Within DFT (PBEsol), Ga4MnO8Zn in F-43m, #216 is found to have a calculated bandgap energy of 0.49 eV. Rb4SSe4Te in Cm, #8 (ε_biax = +0.8% in the (100) plane) was studied in DFT (PBEsol), where its V/N equals 33.4 Å³/atom. CdCu2GeTe4 in I-42m, #121 (uniaxial strain ∥ [001]: -1%) was studied in hybrid DFT (HSE06), where its calculated lowest direct bandgap equals 0.692 eV. Within DFT (PBEsol), CrLi2O4Pb in I-42m, #121 is found to have a V/N of 11.9 Å³/atom. Within hybrid DFT (HSE06), Al4As3CdSbSe in Pm, #6 is found to have a me* of 0.14 m_e. Within PET-OMat-S (machine-learned potential), MoO12Sc6 in R-3, #148 is found to have a VRH shear modulus G of 72.12 GPa, a VRH Young's modulus of 188.1 GPa, a C11 of 242.3 GPa, a C12 of 121.2 GPa, a C13 of 106.6 GPa and a C33 of 289.2 GPa. Within PBEsol+DMFT, Cu3Ni4 in I4/mmm, #139 (ε_biax = -1.5% in the (001) plane) is found to have a calculated bandgap energy of 0.00 eV. Hg2LaZn in Fm-3m, #225 was studied in DFT (PBEsol), where its longitudinal sound velocity vl (polycrystalline) equals 2.728 km/s, its S-wave velocity of the polycrystalline material equals 0.906 km/s and its Debye temperature from elastic wave velocities equals 107.7 K. AlGaN4Sc2 in I-4, #82 was studied in r2SCAN-L, where its me* equals 1.83 m_e. Within DFT (LDA), Al3In3P2N3Sb in Pmm2 is found to have a N(E) within ~0.4 eV of EF of 0.255 states/eV per atom. LaSeTeTl in P-6m2, #187 was studied in hybrid DFT (HSE06), where its C33 equals 52.00 GPa, its C44 equals 16.68 GPa, its νH equals 0.280, its longitudinal sound velocity vl (polycrystalline) equals 2.913 km/s, its S-wave velocity of the polycrystalline material equals 1.609 km/s and its Debye temperature from elastic wave velocities equals 162.9 K. Al2Ga3Hf3 in Pmmm, #47 was studied in DFT (r2SCAN), where its calculated bandgap energy equals 0.00 eV.